Calculated properties

Crystal; Space group; System; Theory; Remark; Result
α-Al₂O₃; R3̄c, #167; C–vacancy complex (CAl–VAl), charge 0, spin 1, about C1 symmetry; PBEsol on HSE06 geometries; the ground state is unsure; "total spin-up minus spin-down population of the Al atoms -0.01 electrons; total spin-up minus spin-down population of the C atoms 0.00 electrons; total spin-up minus spin-down population of the O atoms 2.01 electrons"
w-AlN; -; Cl replacing N (ClN), charge -1, spin 1/2, about Cs symmetry; r2SCAN on HSE06 geometries; -; "total spin-up minus spin-down population of the Al atoms 0.66 electrons; total spin-up minus spin-down population of the Cl atoms 0.07 electrons; total spin-up minus spin-down population of the N atoms 0.27 electrons"
α-quartz SiO₂; -; Al–F complex (AlSi–FO), charge +1, spin 1/2, about C1 symmetry; DD-PBE0 on HSE06 geometries; HSE06, which gave the structure, may spread the hole too far; "total spin-up minus spin-down population of the Al atoms -0.02 electrons; total spin-up minus spin-down population of the F atoms 0.00 electrons; total spin-up minus spin-down population of the O atoms 1.04 electrons; total spin-up minus spin-down population of the Si atoms -0.01 electrons"
rutile SnO₂; -; Al–vacancy complex (AlSn–VO), charge +2, spin 1/2, about Cs symmetry; HSE06; -; "total spin-up minus spin-down population of the Al atoms -0.01 electrons; total spin-up minus spin-down population of the O atoms 1.02 electrons; total spin-up minus spin-down population of the Sn atoms -0.01 electrons"